Calculated properties

Compound & Space group & Case & Theory & Result \\
\hline
trigonal Ti2MoN3 & P-3m1, #164 & - & DFT (PBEsol) & unit-cell edge length a 2.955 Å; c-axis lattice parameter 7.493 Å; ρ_calc 6.847 g/cc; mean nearest-neighbour distance 2.103 Å; min. Mo–1NN distance 2.160 Å; largest Mo–ligand distance in the first coordination shell 2.160 Å \\
tetragonal Pb2HfZrO6 & P4/mmm, #123 & - & DFT (PBEsol) & volume per atom 14.0 A^3/atom \\
monoclinic VMnB8 & P2/m, #10 & - & DFT (PBE) & ρ_calc 4.277 g/cc; mean nearest-neighbour distance 1.805 Å; unit-cell edge length a 4.740 Å; cell length b 2.877 Å; c-axis lattice parameter 5.477 Å; conventional-cell β 90.07 ° \\
trigonal La3Cr5TiO14 & P321, #150 & - & PBE+U & calculated band gap on the k-point mesh, which may exceed the true gap (0 if below 0.1 eV) 1.39 eV \\
orthorhombic Er2FeBC & Pnma, #62 & - & DFT (PBE) & unit-cell edge length a 6.367 Å; cell length b 5.023 Å; c-axis lattice parameter 9.708 Å \\
CsYV2O7 & Pmc21 & - & PBE+U & unit-cell edge length a 10.78 Å; cell length b 5.249 Å; c-axis lattice parameter 5.419 Å \\
Be3ZnS3Se & R3m & - & PET-OMat-S (machine-learned potential) & volume per atom 16.6 A^3/atom \\
AuCu2 & P-3m1 & -3% uniaxial strain along [0001] & rev-vdW-DF2 & volume per atom 13.8 A^3/atom \\